compound & space group & case & functional & lowest empty d level relative to the conduction band minimum (G0W0 on top of r²SCAN) [eV] \\
\hline
Cu$_2$Ti$_3$O$_8$ & No. 12 & start: r²SCAN & spin-polarised G0W0 from r2SCAN & 0.00 \\
R-phase bismuth ferrite & - & start: r²SCAN & spin-polarised G0W0 from r2SCAN & 0.00 \\
vanadium monoxide (VO) & No. 59 & start: r²SCAN & spin-polarised G0W0 from r2SCAN & 0.00 \\